Computed values

At the r2SCAN meta-GGA level, Ge on Al's site at the Sb core of the 30° Shockley partial in AlSb (F-43m) (Burgers vector 1/6⟨112⟩, line along ⟨110⟩, glide plane (111), core structure: glide set, with its core atoms paired along the line, one defect per 17.5 Å of line) (remark: this method missed its lab check in Si; the core shifts or is rebuilt, so it depends on the defects' spacing; includes the potential of a charged line, which depends on the cell) shows a binding energy to the dislocation (positive if they attract, Fermi level 0.14 eV above the valence band) of 0.02 eV and a binding energy to the dislocation (positive if they attract, Fermi level 0.78 eV above the valence band) of 0.45 eV.
According to r2SCAN meta-GGA, Si-doped GaSb (F-43m, 5.5×10²⁰ cm⁻³, 3.12% of Sb sites substituted) (periodic impurity array (q = 0), undoped r2SCAN+rVV10 latt. params., w/o SOC) (remark: not checked against measurements) has a band velocity relative to the undoped band's (corrected for the array's band folding, at the Fermi surface) of 0.99, a spectral weight kept by the unfolded band (at the Fermi surface) of 99 %, a share of the band on Si (at the Fermi surface) of 1.4 % and a share of the band on the replaced atom before doping (at the Fermi surface) of 2.4 %.
At the ωB97X-D3(BJ) level, gaseous W(CO)4(PMe3)⁻ (doublet, anion of: tetracarbonyl(trimethylphosphine)tungsten) shows a zero-point energy of 4.011 eV.
At the DFT-LDA level, Mn substituting for Al at the Σ11 (113)[1-10] symmetric tilt grain boundary in L12 Al3Sc (0.9 solute atoms per nm²) shows a magnetic moment of the Mn solute of 3.00 μB.
At the RPBE at r²SCAN's lattice level, the B-Y pair (BAl–YAl) in 2H-AlN (charge 0, Cs symmetry, local vibrational mode: the highest of 3, mainly a stretch of N-B) shows a harmonic wavenumber of 1049 cm-1.
At the DD-r²SCAN level, N on O's site in HfSiO4 (I41/amd) (net spin 0 μB at charge +1 and 1 μB at charge 0) (remark: one charge is never the lowest (negative U); the same atoms are lower as another defect; the spin is unsure; a lower electronic state was found; one vibration describes it poorly; such barriers missed their lab check, and real ones can be far lower) shows a classical capture barrier from the configuration-coordinate curves (hole capture at charge 0) of 0.10 eV.
At the CCSD(T)//ωB97X-D3(BJ) level, the gas-phase dissociative electron attachment e⁻ + ZrH(vinyl)3 → ZrH(vinyl)2 + C2H3⁻ (remark: not checked against measurements) shows a thermochemical threshold energy at 0 K of 2.83 eV.
At the optB88-vdW//rev-vdW-DF2 level, the reaction Si2Cl6* → 2 SiCl3* on Co/Si-terminated CoSi(100) precovered with 6.8 Cl per nm² (supercell area of 1.17 nm²) (remark: the same calculation in rev-vdW-DF2 missed its lab check on clean surfaces' barriers; the layer rearranges into a higher form than its reference, and a lower one may exist; only an estimate, as no saddle converged) shows an activation barrier from the adsorbed reactant of 3.77 eV and an energy of the transition state relative to the gas-phase reactant of 3.10 eV.
According to TASK on r²SCAN geometries, ZnO (space group P6_3mc) doped with 5.9×10²⁰ cm⁻³ of Cd replacing 1.39% of the Zn atoms (periodic dopants in charge state q = 0, undoped lattice parameters from r2SCAN, w/o SOC) (remark: the same calculation in HSE06 missed its lab check) has a calculated change in the band gap on doping (between the host-like band edges) of -0.027 eV.
At the optB88-vdW//rev-vdW-DF2 level, the reaction Co(CO)3(NO)(g) + 4 SiH3Cl(g) → CoSi2(s) + 2 SiCl2(g) + 3 CO(g) + 6 H2(g) + NO(g) (remark: this method missed its lab check, putting depositions too far uphill) shows an electronic reaction energy of 4.93 eV, a reaction free energy with each gas at 1 bar (200 °C) of 0.31 eV, a reaction free energy with each gas at 1 bar (300 °C) of -0.54 eV and a reaction free energy with each gas at 1 bar (400 °C) of -1.40 eV.
At the PBEsol on rescaled r²SCAN geometries level, the N-O pair (interstitial N and interstitial O) in Co (Fm-3m) (108-site supercell, 3.65 Å apart, sharing 1 host neighbour, N beside 6 Co, O beside 6 Co) (remark: not checked against measurements) shows a binding energy (positive if they attract) of -0.110 eV.
According to HSE06 on r²SCAN geometries, an O atom (bonded to 4 In; to 3 In without the defect; 2.40 Å from the defect) at interstitial H (charge -1; as H on metal; nearest metals In at 1.8 Å, In at 2.0 Å, In at 2.1 Å, Ga at 3.2 Å and In at 3.5 Å) in amorphous In-Ga-O with In:Ga = 2:1 (remark: such values missed their lab check; a learned potential made the glass; usually not the lowest form at this charge) has a quadrupole coupling C_Q of ¹⁷O of 2.10 MHz.
According to binary-encounter-Bethe (BEB) theory on G0W0 levels//ωB97X-D3(BJ), gaseous GaPhCl2 (name: dichloro(phenyl)gallium) (remark: not checked against measurements) has a total electron-impact ionization cross section at 70 eV of 22.8 Å², a total electron-impact ionization cross section at 100 eV of 22.1 Å², a total electron-impact ionization cross section at 200 eV of 17.6 Å², a total electron-impact ionization cross section at 500 eV of 10.5 Å² and a total electron-impact ionization cross section at 1000 eV of 6.44 Å².
According to BEEF-vdW on rev-vdW-DF2 geometries, an ordered monolayer of the silanetriol C11H24O3Si (O-H* + R-Si(OH)3 → O-Si(OH)2R* + H2O, R = undec-10-enyl) on 4H-SiC(0001), with one OH on each top Si atom (remark: this kind of calculation missed its lab check; on the hexagonally stacked one of this polytype's two terraces; the silanes aren't cross-linked) has a packing density with the lowest energy per molecule (out of 3.49, 4.07 and 4.88) of 3.49 molecules/nm².
According to ωB97X-D3(BJ), the gas-phase protolysis Pt(CH3)2(cod) + PH3 → Pt(CH3)(PH2)(cod) + CH4 (cod: 1,5-cyclooctadiene) has a Pt-C distance (reacting bond in the first reactant) of 2.06 Å, a Pt-C Mayer bond order (reacting bond in the first reactant) of 0.93, a Hirshfeld charge on the Pt in the first reactant of 0.36 e, a H-P distance (reacting bond in the second reactant) of 1.42 Å and a H-P Mayer bond order (reacting bond in the second reactant) of 0.98.
At the r²SCAN-D4/SMD//B3LYP-D4 level, hydrolytic cleavage of the indium–arsenic bond of the InAs model compound In(OH)₂(H₂O)-AsH₂ by H₃O⁺ in aqueous acid (no explicit water beyond the model, etchant concentration 1 mol·L⁻¹, hydrolysis mechanism) (remark: this method missed its lab check; the change with temperature is unreliable; the metal has fewer neighbors than in many solids, so may react far more easily than its film; the metal may hold too few waters; with so few waters the barrier may be far off; ωB97M-V's barriers on metals are below measured ones) shows a log10 of the Eyring rate per bond in s⁻¹ (80 °C, 1 mol/L of etchant) of -3.5 and a log10 of the Eyring rate per bond in s⁻¹ (160 °C, 1 mol/L of etchant) of -0.8.
According to r2SCAN meta-GGA, an added Ga atom in TiC (Fm-3m) (on a C site, having kicked out the C atom) has a Bader charge of Ga of -0.28 e, a magnetic moment of Ga of 0 μB, a relaxation volume of 18.7 Å³, a shortest Ga-C distance of 2.01 Å and a shortest Ga-Ti distance of 2.36 Å.
According to DFT (PBEsol), the band of the rock of CH3 bonded to Ga (2 modes per cell) at the reacting site after the step AlMe2* → AlMe* + Me* (earlier: AlMe3 monomer dissociates at its bond to Me) on bare amorphous InGaZnO4 (1.2 nm² cell) (remark: not checked against measurements; one small patch, and a learned potential made the glass; the product may have lower forms; rough, from few k-points) has an infrared intensity (per cell, summed over both in-plane directions) of 120 km/mol.
According to r²SCAN+rVV10, the reaction NMe2* + H* → HNMe2 (ligand's removal by adsorbed hydrogen; following HNMe2 → NMe2* + H*) on adsorbate-free W(110) (1.13 nm² supercell) (remark: not checked against measurements) has a reaction energy (to the separated products) of 2.45 eV, a reaction energy (to the adsorbed products, before desorption) of 0.88 eV and a desorption energy of the gaseous product of 1.56 eV.
At the HSE06 on r²SCAN geometries level, an O atom (bonded to 1 In, 1 Ga and 1 Zn; 3.09 Å from the defect) at an O vacancy (charge 0; the missing O was bonded to 2 In and 1 Ga; nearest metals Ga at 1.5 Å, In at 1.7 Å, In at 2.2 Å, Ga at 3.3 Å and Ga at 3.5 Å) in amorphous In-Ga-Zn-O (In:Ga:Zn = 1:1:2) (remark: such values missed their lab check; a learned potential made the glass) shows a quadrupole coupling C_Q of ¹⁷O of 5.24 MHz.
According to r²SCAN+rVV10, Cu substituting for Al at the coincidence interface of NiAl(110) with two sheets of graphene (one solute atom per 1.04 nm², matched at 9:20 surface cells, rotated by 30°, graphene strained by 0.8% and -1.2%) (remark: the same calculation in r2SCAN missed its lab check; an idealized interface, with no sites tried inside the graphene) has a Rice-Wang change in the work of separation per solute atom (negative if embrittling) (solute on the NiAl fracture surface) of -0.01 eV and a change in the work of separation per area (solute on the NiAl fracture surface) of 0.00 J/m².
At the r2SCAN meta-GGA level, a Ga atom (bonded to 4 O; 2.94 Å from the defect) at an O vacancy (charge 0; the missing O was bonded to 2 Ga and 1 Zn; nearest metals Ga at 1.5 Å, Ga at 1.5 Å, Zn at 2.3 Å, Ga at 2.9 Å and Ga at 3.3 Å) in amorphous Ga-Zn-O with Ga:Zn = 2:1 (remark: such values missed their lab check; a learned potential made the glass; the sign means little, as η is near 1) shows a quadrupole coupling C_Q of ⁷¹Ga of -17.7 MHz and a field-gradient asymmetry η of 0.99.
At the r²SCAN molecular dynamics level, the recoil ejection of Cl from the surface of Cl-modified MgO(100) (O → 2 Cl, 0.7 per nm²), initially bare (outermost Cl atom with 2 Cl-Mg bonds to the surface, recoil along the outward surface normal, 1.41 nm² cell, 0 K) (remark: not checked against measurements; it probably comes clear as an ion, and the cost of making it neutral is counted) shows an outward kinetic energy left to the Cl once it has escaped (estimated after a recoil of 5.393 eV) of 0.20 eV.
At the r2SCAN meta-GGA level, As on Se's site in zinc-blende ZnSe (F-43m) (net spin 1 μB at charge 0 and 0 μB at charge -1) (remark: this method missed its lab check) shows a transition level above valence band (0/-1) of 0.30 eV and a transition level below conduction band (0/-1) of 1.57 eV. As measured, ZnSe (F-43m) has a defect level above the valence band of 110 meV (for As, acceptor) and a defect level above the valence band of 0.7 eV (for As, acceptor, Se site).